We ran r²SCAN+D3(BJ) on a 2D slab of ordered WS1.5Se0.5 [Pm, No. 6] (1-layer slab) and found that its ionization energy is 5.71 eV.